DFT results

CdCu3S4 [P3m1] / PET-MAD-S 1.6 (machine-learned potential) (remark: without LO-TO splitting) / ω_max(Γ) 331 cm⁻¹
Hf2Co3Al [P63/mmc] / DFT-PBE / volume per atom 14.2 Å³ per atom
SrMnF4 [I4/mcm], on the lattice of CaMnF4 / r2SCAN+rVV10 / net spin moment 0.83 μB/atom
Zr3CN2 [C2/m] / DFT-PBE / minimum first-shell distance around C 2.291 Å / distance from C to its farthest first-shell neighbor 2.335 Å
MoIr [P-6m2] / DFT-PBE / formation energy from the elements -0.18 eV atom⁻¹
LiTl2CrF6 [Fm-3m] / PBE+U / volume per atom 14.7 Å³ per atom
Cd4SeSTe2 [Pm], ε_biax = -1.2% in the (001) plane / DFT-r2SCAN / energy relative to the unstrained structure 2.125 meV/atom / avg. in-plane stress (+ = tension) -0.798 GPa
half-Heusler TaFeSb / DFT-r2SCAN / lowest Γ-point phonon frequency excluding acoustic modes (imaginary reported as negative) 181.7 cm⁻¹
SnSi3O8 [C2/m] / DFT-HSE06 / calculated Eg 5.42 eV
LaAgTa2O7 [I-4m2], uniaxial [110] strain of -3% / optB88-vdW / electron effective mass 0.51 mₑ
MgSnNb2O8 [Amm2] / DFT-HSE06 / calculated Eg (direct) 3.427 eV
TaSn2Se6 [P-3m1], +2% biaxial strain in the (0001) plane / optB88-vdW / volume per atom 26.6 Å³ per atom